Crystal	Symmetry	Case	Method	Remark	Result
the reaction SiIN(CH3)2* → SiN(CH3)2* + I* on Si-terminated HfSi(210) (axes b < c < a)	-	-	harmonic transition-state theory on RPBE//rev-vdW-DF2	no saddle was found on the path	log10 of the forward rate constant in s⁻¹ at 200 °C 11.5; log10 of the forward rate constant in s⁻¹ at 300 °C 11.8; log10 of the forward rate constant in s⁻¹ at 400 °C 12.1; log₁₀(k_−1/s⁻¹), reverse step, per site with θ = 1 for each reacting adsorbate, T = 300 °C 9.5
a-In–Ga–Zn–O with cation ratio In:Ga:Zn = 1:1:4	-	Zn atom (bonded to 5 O; 3.31 Å from the defect) at an O vacancy holding one H (charge +1; as H on metal; the missing O was bonded to 1 In, 1 Ga and 2 Zn; nearest metals Ga at 1.9 Å, Zn at 2.0 Å, In at 2.5 Å, Zn at 2.6 Å and Zn at 3.3 Å)	LAK on r2SCAN geometries	such values missed their lab check; a learned potential made the glass	C_Q (e²qQ/h) of ⁶⁷Zn 26.7 MHz
pristine p(2×2)-reconstructed Ge(100) with buckled dimers	-	O atom (bonded to 3 Ge of the surface) of reacted O2 (split into 2 × O (on Ge)), surface concentration Γ = 0.78 nm⁻²	PBEsol ΔSCF on r2SCAN+rVV10 geometries	not checked against measurements; other products may be lower	O 1s binding energy shift relative to O bonded to 2 H in gas-phase H2O -4.31 eV
clean Rh(111)	-	surface Rh atom (bonded to 9 Rh, and to O and C of the adsorbate; level with the adsorbate-free surface's top heavy atom; one of 2 alike) beside intact adsorbed dicobalt hexacarbonyl tert-butylacetylene, surface concentration Γ = 1.01 nm⁻²	r2SCAN on r2SCAN+rVV10 geometries	at best metastable, as a reacted form is lower	Q_Bader of Rh (ground state) 0.16 e; Bader charge of Rh with the core hole (hole charge included) 0.01 e
reaction dmbd* + O* → CH3C(CH)C(CH2)CH3* + OH* on Ru(10-11)	-	dmbd: 2,3-dimethylbutadiene	harmonic transition-state theory on rev-vdW-DF2	this method missed its lab check on barriers	base-10 logarithm of the per-site forward rate constant in s⁻¹ at 200 °C and unit coverages 2.1; base-10 logarithm of the per-site forward rate constant in s⁻¹ at 300 °C and unit coverages 4.1; base-10 logarithm of the per-site forward rate constant in s⁻¹ at 400 °C and unit coverages 5.6; log₁₀(k_−1/s⁻¹), reverse step, per site with θ = 1 for each reacting adsorbate, T = 300 °C 4.4
Σ59(7-13)[11-2] symmetric tilt GB in fcc Ir	-	-	r2SCAN	not checked against measurements	work of separation (W_sep) 4.69 J/m^2
TiN(111), with a full layer of O in the places of the next N, after adsorbing 6.5 F per nm²	-	A = 0.93 nm² per surface cell	r2SCAN+rVV10	a rebuilt layer, which a real surface needn't reach	mean net atomic charge (Bader) of added F with 1 Ti neighbors -0.58 e; mean length of the F-Ti bonds formed by added F with Ti coordination number 1 1.747 Å
neutral Ne atom interacting with a neutral K atom in vacuum	-	lowest state found, referenced to the free atoms	scalar-relativistic ωB97M-V	not checked against measurements	V(r = 1.5 Å) 8.375 eV; V(r = 1.6 Å) 5.635 eV; V(r = 1.8 Å) 2.505 eV; V(r = 2 Å) 1.107 eV; V(r = 2.2 Å) 0.501 eV; V(r = 2.4 Å) 0.243 eV
gas-phase reaction GeF4 + H2S → GeF3(SH) + HF	-	-	ωB97M(2)//PBE0-D3(BJ)	not checked against measurements	298 K reaction enthalpy 2.6 kJ/mol
the reactant complex of the gas-phase abstraction Ru(EtCp)(dmpd) + H → Ru(cyclo[C(CH2CH2)CHCHCHCH])(dmpd) + H2	-	doublet; dmpd: 2,4-dimethylpentadienyl	r2SCAN-D4//ωB97X-D3(BJ)	not checked against measurements	enthalpy relative to the separated reactants at 298 K -87.0 kJ/mol
3C-SiC	F-43m	Li on Si's site, neutral, 3 unpaired electrons	HSE06 (partly with r2SCAN force constants) + T-matrix and Boltzmann transport	the same calculation in r2SCAN missed its lab check; leaves out scattering by the defect's spin or reorientation; may not be converged in the phonon mesh; the change in the bonds probably reaches beyond the atoms calculated; rough, as it's largely extrapolated to long waves; from a small supercell, whose images affect the defect strongly	phonon thermal conductivity at room temperature and a defect density of 1 × 10²¹ cm⁻³ 88.0 W/(m K)
3-layer stack of InSe in AbbA CaaC AbbA stacking	-	stacking written from the bottom layer up, anion sites capitalized	LDA	not checked against measurements	lattice constant a (taken from the isolated layer and kept fixed) 3.951 Å; electrostatic potential jump from the vacuum below to the vacuum above 0.0 mV; vertical electric polarisation P_2D (upwards taken as positive) 0.000 pC/m
gas-phase reaction TaCl(OH)4 → TaCl(OH)3 + OH	-	-	PBE0-D3(BJ)	not checked against measurements	enthalpy of bond dissociation at 298 K 454.6 kJ/mol; entropy of reaction, ΔS_rxn (T = 298 K, P = 1 bar) 185 J/(mol K)
gaseous Ru(SiH2Cl)(dmbd)Cl(CO)2	-	dmbd: 2,3-dimethylbutadiene	ωB97X-D3(BJ)	-	permanent dipole moment 7.50 D
aqueous cleavage of the Si-O bond of Si(OH)2-O in the ring Si(OH)2O(SiH2O)3 (a cluster model of SiO2) by water	-	+3 explicit H2O, pure H2O, associative	LC-ωPBE-D3(BJ)/SMD//B3LYP-D4	this method missed its lab check	ΔG‡ at 25 °C (maximum rise in G from the reactants or any prior minimum) 84.1 kJ/mol; log10 of the reaction rate per bond in 1/s from the Eyring equation for pure water at 25 °C -1.9
the aqueous oxidation of the Si-Si bond of Si(SiH3)2(OH)-SiH3 (a cluster model of silicon) by H2O2	-	2 further explicit waters, etchant at 1 mol/L, multistep oxidation	LC-ωPBE-D3(BJ)/SMD//B3LYP-D4	this method missed its lab check; in ωB97M-V/SMD it lies below a neighboring minimum, so is no barrier from that side	G_rel of the 1st TS (Si–O formation with 2-fold H transfer, 25 °C, separated reactants as reference) 94.7 kJ/mol